Computed values

MnSnPb (No. 46) / DFT-r2SCAN / density of states within about 0.4 eV of the Fermi energy: 0.623 states/eV per atom / degree of spin polarisation around EF: -29.01 % / maximum local spin moment: 3.438 Bohr magnetons
TiVO4 (No. 26) / DFT-PBEsol / density of states within about 0.4 eV of the Fermi energy: 0.244 states/eV per atom / degree of spin polarisation around EF: 67.28 % / maximum local spin moment: 0.776 Bohr magnetons
Hf4Nb3C7 (No. 12) / LDA+SOC / density of states within about 0.4 eV of the Fermi energy: 0.288 states/eV per atom
anti-ThCr2Si2-type La2BiO2, H incorporated on the O sublattice, 1 out of 10 / vdW-DF3-opt1 / density of states within about 0.4 eV of the Fermi energy: 0.184 states/eV per atom
In3O4 (No. 141), Zn incorporated on the In sublattice (4-fold site), 1 out of 12 / DFT (LDA) / density of states within about 0.4 eV of the Fermi energy: 0.134 states/eV per atom
BaSrRu2Ir2O12 (C2) / DFT-PBEsol / density of states within about 0.4 eV of the Fermi energy: 0.541 states/eV per atom / degree of spin polarisation around EF: 10.45 % / maximum local spin moment: 0.762 Bohr magnetons / mixing enthalpy with respect to P312 SrRuIrO6 and P312 BaRuIrO6: 4.125 meV/atom
Fe3Co5 (No. 156) / AM05 / density of states within about 0.4 eV of the Fermi energy: 1.247 states/eV per atom / degree of spin polarisation around EF: -44.12 % / maximum local spin moment: 2.475 Bohr magnetons
Hf3Ti4C2N5 (No. 160), Zr incorporated on the Hf sublattice (site 2 of 3), x_Zr = 16.7% / DFT-r2SCAN / density of states within about 0.4 eV of the Fermi energy: 0.329 states/eV per atom
Fe5Co (No. 123), neutral Fe monovacancy (site 1 of 3), supercell of 24 atoms / DFT-r2SCAN / density of states within about 0.4 eV of the Fermi energy: 0.485 states/eV per atom / degree of spin polarisation around EF: -36.24 % / net μ_spin per cell: 57.3 Bohr magnetons / maximum local spin moment: 2.910 Bohr magnetons
ZrIn2Ga (No. 123), Nb incorporated on the Zr sublattice, 1 out of 8 / r²SCAN+D3(BJ)-ATM / density of states within about 0.4 eV of the Fermi energy: 0.407 states/eV per atom
Y3GaO (No. 63), Al incorporated on the Ga sublattice, 1 out of 6 / DFT-PBEsol / density of states within about 0.4 eV of the Fermi energy: 0.741 states/eV per atom
SnGe4 (No. 8), neutral Ge monovacancy (site 8 of 8), supercell of 30 atoms / DFT-HSE06 / density of states within about 0.4 eV of the Fermi energy: 0.180 states/eV per atom
Cu4MnTe4 (I-42m), Bi substituting for Te, 1 in 16 / vdW-DF2 / density of states within about 0.4 eV of the Fermi energy: 0.441 states/eV per atom / degree of spin polarisation around EF: 33.17 % / net μ_spin per cell: 11.86 Bohr magnetons / maximum local spin moment: 3.357 Bohr magnetons
IrRh7 (No. 225), neutral Rh monovacancy (next to 2 Ir and 10 Rh), supercell of 32 atoms / DFT-PBEsol / density of states within about 0.4 eV of the Fermi energy: 1.322 states/eV per atom
Ir3NiSi2 (Pmc21) / DFT-r2SCAN / density of states within about 0.4 eV of the Fermi energy: 0.547 states/eV per atom
Sc6Ru6ZnGa17 (No. 225) / DFT-HSE06 / density of states within about 0.4 eV of the Fermi energy: 0.279 states/eV per atom